Simulation summary

With r2SCAN meta-GGA, we obtain for MoPtTa2 [P4/mmm] a states at the Fermi level per eV per atom of its element (Ta 5d) of 0.94, a states at the Fermi level per eV per atom of its element (Mo 4d) of 0.33 and a states at the Fermi level per eV per atom of its element (Pt 5d) of 0.51.
Calculations on La3RuSn2 [Pnma] with r2SCAN meta-GGA yield a states at the Fermi level per eV per atom of its element (La 5d) of 0.55, a states at the Fermi level per eV per atom of its element (La 4f) of 0.074, a states at the Fermi level per eV per atom of its element (Ru 4d) of 0.88, a states at the Fermi level per eV per atom of its element (Sn 5s) of 0.014 and a states at the Fermi level per eV per atom of its element (Sn 5p) of 0.53.
Calculations on Ga4GeRu5 [P4/mmm] with r2SCAN meta-GGA yield a states at the Fermi level per eV per atom of its element (Ru 4d) of 1.36, a states at the Fermi level per eV per atom of its element (Ga 4s) of 0.014, a states at the Fermi level per eV per atom of its element (Ga 4p) of 0.12, a states at the Fermi level per eV per atom of its element (Ge 4s) of 0.044 and a states at the Fermi level per eV per atom of its element (Ge 4p) of 0.11.
With r²SCAN+rVV10, we obtain for La5PTe4 [I4/mmm] a states at the Fermi level per eV per atom of its element (La 5d) of 0.78, a states at the Fermi level per eV per atom of its element (La 4f) of 0.16, a states at the Fermi level per eV per atom of its element (P 3p) of 0.061, a states at the Fermi level per eV per atom of its element (Te 5s) of 0.004 and a states at the Fermi level per eV per atom of its element (Te 5p) of 0.069.
Calculations on CuMn3O8 [R-3m] with r²SCAN+U yield a states at the Fermi level per eV per atom of its element (Cu 3d) of 0.067, a states at the Fermi level per eV per atom of its element (Mn 3d) of 0.005 and a states at the Fermi level per eV per atom of its element (O 2p) of 0.036.
With r2SCAN meta-GGA, we obtain for BiMg8Sn4 [Pm-3m] a states at the Fermi level per eV per atom of its element (Sn 5s) of 0.028, a states at the Fermi level per eV per atom of its element (Sn 5p) of 0.20, a states at the Fermi level per eV per atom of its element (Bi 6s) of 0.037 and a states at the Fermi level per eV per atom of its element (Bi 6p) of 0.63.
Calculations on GePt2Sr [Pnma] with r2SCAN meta-GGA yield a states at the Fermi level per eV per atom of its element (Sr 4d) of 0.24, a states at the Fermi level per eV per atom of its element (Pt 5d) of 0.24, a states at the Fermi level per eV per atom of its element (Ge 4s) of 0.035 and a states at the Fermi level per eV per atom of its element (Ge 4p) of 0.43.
Calculations on CrMnS4V [Cm] with r2SCAN meta-GGA yield a states at the Fermi level per eV per atom of its element (Mn 3d) of 0.097, a states at the Fermi level per eV per atom of its element (Cr 3d) of 0.037, a states at the Fermi level per eV per atom of its element (V 3d) of 0.22 and a states at the Fermi level per eV per atom of its element (S 3p) of 0.046.